MoSi2 (I4/mmm), H trapped at a vacancy of Si, H next to 1 Mo and 4 Si
functional: r²SCAN
energy quantum of the softest of the three localised hydrogen vibrations with the host held fixed: 40 meV
energy quantum of the second-highest of the three localised hydrogen vibrations with the host held fixed: 40 meV
vibrational quantum hν of H in a rigid host (stiffest of three modes): 213 meV